First-principles data

compound & symmetry & theory & remark & k at 193 nm \\
\hline
rubidium hexafluorotitanate & Fm$\bar{3}$m, cubic & HSE06 & doubtful: two programs disagree under PBEsol & 0.000 \\